| compound | method | remark | electronic reaction energy ΔEr [eV] | ΔG at 200 °C with each gas at 1 bar [eV] | ΔG at 300 °C with each gas at 1 bar [eV] | ΔG at 400 °C with each gas at 1 bar [eV] |
|---|---|---|---|---|---|---|
| reaction 4 RhAl(s) + RhH(PF3)4(g) → 4 AlF3(s) + 2 Rh2P(s) + RhP2(s) + 1/2 H2(g) | optB88-vdW//rev-vdW-DF2 | this method missed its lab check, putting depositions too far uphill | -18.78 | -17.27 | -16.96 | -16.65 |